{"formula": "hydrogen-passivated Si(100)-2×1 surface with one hydrogen atom on each dimer atom", "case": "etch step Br2(g) → Br (on a further Si and a further Si) + Br (on a further Si), with the surface's Si-Si parted (the first reaction of Br2 near the Si-Si back bond of (*Si)2SiBr2; once the site has reacted with 1 HBr), periodic slab with a lateral area of 1.18 nm²", "xc": "RPBE//r²SCAN+rVV10", "remark": "r2SCAN+rVV10 missed its lab check on barriers; a lower path may exist; another bond may react more easily", "activation barrier relative to the adsorbed reactants [eV]": 0.68, "transition-state energy minus the sum of the isolated reactant energies [eV]": 0.80, "reverse barrier height [eV]": 0.20, "overall E_a (max. rise from any state to a later state) [eV]": 0.80}
{"formula": "baddeleyite-type hafnium oxide", "case": "pair made of H in an interstitial position and substitutional S on the O site, O site surrounded by 3 Hf atoms averaging 2.08 Å away, m_tot(q = +2) = 1 μB, m_tot(q = +1) = 0 μB", "xc": "DD-r²SCAN", "remark": "it has rearranged away from the named sites; one charge is never the lowest (negative U); such values missed their lab check", "free-to-bound emission linewidth at 0 K (electron capture in charge state +2) [eV]": 0.63}
{"formula": "amorphous gallium zinc oxide with an atomic Ga:Zn ratio of 1:1", "case": "Ga atom (bonded to 4 O; 3.72 Å from the defect) at an O vacancy (charge +2; the missing O was bonded to 2 Ga and 1 Zn; nearest metals Ga at 2.0 Å, Ga at 2.4 Å, Zn at 2.7 Å, Ga at 3.5 Å and Ga at 3.7 Å)", "xc": "r2SCAN meta-GGA", "remark": "not checked against measurements; a learned potential made the glass; without the cell's charged background, about 0.2 eV higher per unit of positive charge; with the core hole its sign may differ", "initial-state gallium 1s core-electron binding energy minus its mean value in the film without defects [eV]": 0.38, "Ga 1s binding energy shift without final-state effects, relative to the same atom in the absence of the defect [eV]": 0.28}
{"formula": "previously adsorbate-free (110) face of rutile-structure GeO2 in which 2 bromine atoms take the place of each of 3.7 oxygen atoms per nm²", "case": "lateral cell area of 1.07 nm²", "xc": "r²SCAN+rVV10", "remark": "a rebuilt layer, which a real surface needn't reach; sensitive to the slab's thickness; this coverage is unstable against its neighbours, or a lower structure was missed", "average Bader charge before modification on lifted surface Ge bonded to 3 added Br [e]": 2.56, "mean net Bader charge after modification, lifted surface Ge atoms bonded to 3 added Br atoms [e]": 1.83}
{"formula": "hafnon (hafnium silicate)", "case": "pair made of a Si-on-Hf antisite defect and substitutional B on the Si site, charge -1, Cs symmetry, local vibrational mode: the 2nd highest of 3, mainly a stretch of O-B, in a phonon gap", "xc": "HSE06 at r²SCAN's lattice", "remark": "its lab check passed, but had no case like this", "vibrational wavenumber in the harmonic approximation using a cell with 96 sites and a single k point [cm⁻¹]": 842}
{"formula": "(10-10) face of AlN whose topmost Al atoms each carry one NH2 and whose topmost N atoms each carry one H", "case": "band of the antisymmetric N-H stretch of hydrogen-bonded NH2 bonded to Al and Hf (one mode per cell) at the reacting site after the step N-H* + N-Hf(NH2)3* → (N)2Hf(NH2)2* + NH3 (earlier: HfCl4 binds at N-H and loses Cl as HCl, then NH3 replaces the grafted group's Cl with NH2, releasing HCl (three times)), lateral cell size 0.9 nm²", "xc": "r²SCAN+rVV10", "remark": "the product may have lower forms; rough for a hydrogen-bonded group", "anharmonicity-corrected wavenumber (Morse model) [cm⁻¹]": 3209}
{"formula": "a-SiO_x with x = 1.75 (simulation cell: Si40O70)", "case": "reaction Si-Si + H2 → Si-H + H-Si of one molecule with one Si-Si bond, at one 2.33 Å bond picked for a low transition state and as typical, with the attacked Si bonded to 3 O and 1 Si, and the leaving Si to 2 O and 2 Si at angles of 103°, 113° and 114° to the bond", "xc": "r²SCAN+rVV10", "remark": "this method missed its lab check on reaction energies; the glass is a bond-switching model", "ΔG_rxn (25 °C, each gas at 1 bar) [eV]": 1.00, "ΔG_rxn (400 °C, each gas at 1 bar) [eV]": 1.51, "ΔG_rxn (900 °C, each gas at 1 bar) [eV]": 2.21}
{"formula": "gas-phase conversion of CuCl to Cu(CH3CH2O) via protonolysis by CH3CH2OH with release of HCl", "xc": "collision-limit rate theory on PW6B95-D3(BJ)//ωB97X-D3(BJ)", "remark": "the same calculation in ωB97M-V missed its lab check on rates; no saddle was found, and the real rate may be far lower; the pair may be trapped as a complex", "log10 of the upper-bound bimolecular rate constant in cm³/(molecule·s) at 100 °C (high-pressure limit)": -26.8, "log10 of the upper-bound bimolecular rate constant in cm³/(molecule·s) at 200 °C (high-pressure limit)": -23.1, "log10 of the upper-bound bimolecular rate constant in cm³/(molecule·s) at 300 °C (high-pressure limit)": -20.7, "log10 of the upper-bound bimolecular rate constant in cm³/(molecule·s) at 400 °C (high-pressure limit)": -19.0}
{"formula": "amorphous SiO2 with 4.1 OH per nm²", "case": "etch step (*O)SiF3 + HF(g) → *OH + SiF4(g) (HF breaking the last Si-O back bond; once the site has reacted with 2 HF), at a site where one Si atom starts bonded to F at 1.56, F at 1.57, F at 1.57, O at 1.60 Å, 1.45 nm² cell", "xc": "r²SCAN+rVV10", "remark": "not checked against measurements; one patch of a glass that a learned potential made; one site of one small amorphous model; the surface is metastable, as it has a lower form", "energy of adsorption before the reaction step (negative if bound) [eV]": -0.65}
{"formula": "bare Ti(0001) surface", "case": "ordered monolayer of the carboxylic acid C9H18O2 (R-COOH → RCOO* + ½ H2, R = octyl), 5.39 × 10¹⁴ molecules/cm², 2 per cell", "xc": "r²SCAN+rVV10 on rev-vdW-DF2 geometries", "remark": "this kind of calculation missed its lab check; r2SCAN+rVV10's magnetism here may be an artefact; such changes were mostly too negative; a carboxylate has bent over, and binds through its carbon too; without spin, though the layer may be magnetic", "WF shift vs. uncoated substrate [eV]": -1.65}
{"formula": "Ir(111) with a quarter monolayer of O adsorbed at fcc hollows in a (2×2) pattern", "case": "Al atom (bonded to C and 2 Cl, and to O of the surface) of intact adsorbed AlMeCl2, θ = 0.98 nm⁻²", "xc": "RPBE ΔSCF on r²SCAN+rVV10 geometries", "remark": "its lab check passed, but had no case like this; its calibration, in a metal, may not carry over; at best metastable, as a reacted form is lower", "Al 2p3/2 binding energy (referenced to the Fermi level, calibrated to one measured line) [eV]": 73.43}
{"formula": "Si vacancy near the Al2O3/4H-SiC(0001) interface", "case": "5.9 Å into the 4H-SiC from interface 1, the Si face, (0001), of 4H-SiC against Al2O3, at a site bonded to 4 C, Fermi level at the VBM of 4H-SiC, against Si", "xc": "HISS", "remark": "one site in one model; the defect moves or rebonds away from this site; not checked against measurements", "defect formation energy in charge state +2 [eV]": 4.09, "defect formation energy in charge state +1 [eV]": 5.65, "defect formation energy in charge state 0 [eV]": 8.06}
{"formula": "amorphous Hf2Si2O5N2", "case": "reaction Si-N + HCl → Si-Cl + H-N of one molecule with one Si-N bond, at one 1.7 Å bond picked for a low transition state, with the attacked Si bonded to 3 O and 1 N, and the leaving N to 2 Si and 2 Hf at angles of 88°, 121° and 142° to the bond", "xc": "PBE0-D3(BJ) on r²SCAN+rVV10 geometries", "remark": "barely checked against measurements; a learned potential made the glass; probably about 0.2 eV too low, to judge by coupled cluster on molecules; the search is unsure in glasses with a metal; the highest of 2 saddles; includes the molecule's move from another atom, where it may react more easily; the attacked bond doesn't fully break", "barrier to reaction from the molecule's energetically most favourable state beside the bond [eV]": 0.53}
{"formula": "As-doped layered hexagonal GaN, held flat, with As on 4.17% of anion sites", "case": "σ = 0, Ga48N46As2 supercell", "xc": "HSE06 on r²SCAN+rVV10 geometries", "remark": "this method missed its lab check", "computed energy band gap (counting any defect levels) [eV]": 2.24}
{"formula": "NiSi2", "sg": "Fm-3m", "case": "dissolved Sn, rich limits set by the pure elements or spontaneous vacancies, ignoring other compounds", "xc": "optB86b-vdW on r²SCAN geometries", "remark": "not checked against measurements", "equilibrium activation energy for diffusion by the interstitial mechanism, relative to its most stable site (Ni-rich limit) [eV]": 5.95, "equilibrium activation energy for diffusion by the interstitial mechanism, relative to its most stable site (Si-rich limit) [eV]": 5.46}
{"formula": "amorphous indium gallium zinc oxide with an atomic ratio of In:Ga:Zn = 3:2:1", "case": "O atom (neighbours Ga at 1.86 Å (which has 4 O), Ga at 1.94 Å (5 O), Zn at 2.05 Å (5 O), In at 2.36 Å (6 O); 2.26 Å from the defect) at an O vacancy (charge +2; the missing O was bonded to 1 In, 2 Ga and 1 Zn; nearest metals In at 2.3 Å, Ga at 2.3 Å, Ga at 2.4 Å, Zn at 2.9 Å and Ga at 3.0 Å), 1 eV broadening applied, energy calibrant: measured ZnO peak", "xc": "r²SCAN with a full core hole", "remark": "such values missed their lab check; a learned potential made the glass", "O K-edge onset energy (σ = 0.25 Mb) [eV]": 532.35, "O K-edge absorption centroid position in the 528–548 eV window [eV]": 538.82, "photon energy of the 1st of 3 absorption maxima at the oxygen K edge [eV]": 535.0, "hν at the 2nd of 3 O K-edge absorption maxima [eV]": 537.7, "position of the 3rd of 3 oxygen K-edge X-ray absorption peaks [eV]": 539.8}
{"formula": "Ru (ruthenium)", "sg": "No. 194", "case": "periodically ordered alloy containing 1 Ir_Ru per 16 Ru lattice sites, charge-neutral Ru15Ir cell with P-6m2 symmetry, under [0001] uniaxial tensile stress, remaining stresses zero", "xc": "RPBE", "remark": "not checked against measurements; earlier instabilities weren't tested; the pure host has one before its peak", "tensile σ_ideal (first true-stress peak) [GPa]": 39.1, "nominal tensile strain at the stress maximum [%]": 11.2}
{"formula": "MoO2I2 adsorbed on Mo(321) precovered with 7.2 CH3 per nm²", "case": "1.11 nm² cell", "xc": "optB88-vdW//rev-vdW-DF2", "remark": "the same calculation in rev-vdW-DF2 missed its lab check on clean surfaces; the layer rearranges into a higher form than its reference, and a lower one may exist; the search may have missed a lower arrangement of the layer", "adsorption energy, with more negative values meaning stronger binding [eV]": -3.81}
{"formula": "α-alumina", "case": "pair made of substitutional Hf on the Al site and substitutional C on the O site, energetically preferred configuration in each charge state", "xc": "DD-r²SCAN", "remark": "not checked against measurements", "lowest principal value of the force dipole tensor at defect charge q = -1, Fermi level at the top of the valence band (positive when it dilates the crystal) [eV]": 20.1, "middle principal elastic dipole moment at charge -1, Fermi level at VBM (sign convention: positive expands the crystal) [eV]": 34.2, "P_1 in the -1 charge state for E_F = E_v (elastic dipole principal values ordered P_1 ≥ P_2 ≥ P_3, positive for dilatation of the crystal) [eV]": 36.4}
{"formula": "fragmentation of adsorbed Al(CH3)2F into Al(CH3)F and CH3 adspecies on Al-terminated Ni2Al3(10-11)", "xc": "harmonic transition-state theory on rev-vdW-DF2", "remark": "this method missed its lab check on barriers", "lg(k_fwd/s⁻¹) at 200 °C": 9.6, "lg(k_fwd/s⁻¹) at 300 °C": 10.0, "lg(k_fwd/s⁻¹) at 400 °C": 10.3, "base-10 logarithm of the per-site reverse rate constant in s⁻¹ at 300 °C and unit coverages": 8.1, "log10 of the reactive sticking coefficient at 300 °C": 0.0}
{"formula": "Na monomer on bare InP(110)", "xc": "transition-state theory on PBEsol with r²SCAN+rVV10's prefactor", "remark": "the same calculation in r2SCAN+rVV10 missed its lab check on barriers", "site-to-site jump frequency per path along the second-easiest direction at 25 °C [s⁻¹]": 330, "site-to-site jump frequency per path along the second-easiest direction at 100 °C [s⁻¹]": 34000, "site-to-site jump frequency per path along the second-easiest direction at 250 °C [s⁻¹]": 6.6e+06, "site-to-site jump frequency per path along the second-easiest direction at 400 °C [s⁻¹]": 1.2e+08}
{"formula": "amorphous indium gallium zinc oxide with an atomic ratio of In:Ga:Zn = 1:3:2", "case": "Ga atom (bonded to 4 O; 3.70 Å from the defect) at an O vacancy with one H 2.6 Å away (charge -1; as H on metal; the missing O was bonded to 1 Ga and 3 Zn; the metals nearest to the vacant site are Ga at 1.5 Å, Zn at 1.7 Å, Zn at 1.8 Å, Zn at 3.0 Å and Ga at 3.3 Å)", "xc": "r2SCAN meta-GGA", "remark": "such values missed their lab check; a learned potential made the glass; metals trap two of the electrons, and in HSE06 such forms are almost never as stable as charge +1", "quadrupole interaction constant C_Q of the ⁷¹Ga nucleus [MHz]": -17.9, "η (EFG)": 0.81}
{"formula": "GaN (gallium nitride)", "case": "pair made of F in an interstitial position and a Ga monovacancy, N↑ − N↓ equivalent to 2 μB at q = 0 and 1 μB at q = -1", "xc": "HISS", "remark": "the same atoms are lower as another defect; the spin is unsure; such values missed their lab check", "Franck–Condon relaxation energy in charge state 0 after a vertical transition from charge state -1 [eV]": 0.73, "S (q = 0, from the q = -1 geometry)": 18, "effective phonon frequency ħΩ for charge state 0 in the 0/-1 configuration coordinate diagram [meV]": 35, "Franck–Condon relaxation energy in charge state -1 after a vertical transition from charge state 0 [eV]": 0.75, "S (q = -1, from the q = 0 geometry)": 18, "effective phonon frequency ħΩ for charge state -1 in the 0/-1 configuration coordinate diagram [meV]": 38}
{"formula": "amorphous In-Ga oxide (In:Ga = 2:1)", "case": "O atom (bonded to 3 In and 1 Ga; 3.09 Å from the defect) (the lower in coupling of 2 such) at an O vacancy holding one H (charge +1; as H on metal; the missing O was bonded to 2 In and 1 Ga; nearest metals Ga at 1.9 Å, In at 2.1 Å, In at 2.7 Å, In at 3.3 Å and In at 3.5 Å)", "xc": "LAK on r²SCAN geometries", "remark": "such values missed their lab check; a learned potential made the glass", "electric quadrupole coupling constant C_Q of the O-17 nucleus [MHz]": 2.13}
{"formula": "amorphous In-Ga oxide (In:Ga = 1:2)", "case": "O atom (bonded to 2 In and 2 Ga at 2.06 to 2.23 Å), defect-free, quenched sample 5", "xc": "LAK on r²SCAN geometries", "remark": "such values missed their lab check; a learned potential made the glass", "electric quadrupole coupling constant C_Q of the O-17 nucleus [MHz]": 2.35}
{"formula": "bare W(110)", "case": "N atom (in C4H12N2Ti; bonded to 2 C and Ti) of the adsorbed product of the step Ti(NMe2)3* → Ti(NMe2)2* + NMe2* (earlier: Ti(NMe2)4 dissociates at its bond to NMe2), coverage 0.88 per nm²", "xc": "RPBE ΔSCF on r²SCAN+rVV10 geometries", "remark": "its lab check passed, but had no case like this; the product may have lower forms; the hole is probably overscreened in this small cell", "N 1s binding energy (referenced to the Fermi level, calibrated to one measured line) [eV]": 397.76}
{"formula": "ZnO (zinc oxide)", "case": "substitutional Ir on the Zn site, N↑ − N↓ equivalent to 2 μB at q = +1 and 3 μB at q = 0", "xc": "HISS", "offset ΔQ of the potential energy curve minima for charge states +1 and 0 [amu^½ Å]": 7.59, "maximum atomic displacement between charge states +1 and 0 [Å]": 0.85}
{"formula": "initially bare Al(100), after adsorbing 12.6 Br per nm²", "case": "1.27 nm² cell", "xc": "r²SCAN+rVV10", "remark": "a rebuilt layer, which a real surface needn't reach; this method missed its lab check on level shifts", "vacuum level relative to the Fermi level [eV]": 5.47, "change in surface work function compared with the surface before modification [eV]": 1.05}
{"formula": "calcium- and titanium-codoped wurtzite AlN, with 16.7% and 16.7% of cation sites occupied, respectively", "case": "Al32Ca8Ti8N48 SQS (one configuration), (0001) film strained biaxially by +3%, homogeneous +P to -P or reverse switching through the layered hexagonal structure", "xc": "r2SCAN meta-GGA", "remark": "not checked against measurements", "barrier height for polarization switching [meV per formula unit]": 171.8, "energy of the switched state referenced to the as-built state, dopants staying on the same sites [meV per formula unit]": -4.8, "P_s along c (ΔP/2) [μC/cm²]": 103.7}
{"formula": "SiGe (space group F-43m) doped with 2.2×10²⁰ cm⁻³ N occupying 0.926% of the Ge sublattice", "case": "ordered alloy at its undoped r2SCAN lattice constants, regularly spaced neutral dopants with local 3m symmetry, without spin-orbit effects", "xc": "LAK on r²SCAN geometries", "remark": "not checked against measurements", "dopant-induced shift ΔE of the lowest-lying sublevel of the majority-spin valence-band edge [eV]": -0.026, "spectral weight, lowest split VBM level (majority spin) [%]": 64, "majority-spin VB edge shift (doped − undoped), second-lowest split level [eV]": 0.040, "spectral weight of the second-lowest majority-spin level derived from the valence-band edge [%]": 31}
{"formula": "GaAs (gallium arsenide)", "case": "pair made of a Ga-on-As antisite defect and an As-on-Ga antisite defect, charge -1, spin 1/2, about C3v symmetry, nucleus: Ga with 1 Ga at 2.39 Å and 3 As at 2.47 to 2.50 Å, 4.63 Å from the atom with the most spin, mean of 3 alike", "xc": "DD-PBE0 on HSE06 geometries", "remark": "this charge is never the stable one; rough, as it's sensitive to the k-mesh; the isotropic part lacks core polarization", "gallium-69 contact hyperfine constant [MHz]": -7.91, "axial hyperfine coupling constant b of ⁶⁹Ga (with A∥ = a + 2b) [MHz]": 0.50}
{"formula": "gas-phase abstraction Si(CH3)3(N(CH3)2) + CF3 → Si(CH3)3(N(CH2)(CH3)) + CHF3", "xc": "CCSD(T)//ωB97X-D3(BJ)", "enthalpy of reaction at 298 K [kJ/mol]": -67.0}